Calculated properties

At the r2SCAN+rVV10 with HSE06 band edges level, O replacing Se (O_Se) in CsTeSe3 in P21/c (4e Wyckoff site, (x, y, z) = (0.12, 0.6, 0.47)) (remark: further charges may be stable) shows a transition level above valence band (0/-2) of 0.73 eV and a transition level below conduction band (0/-2) of 0.57 eV.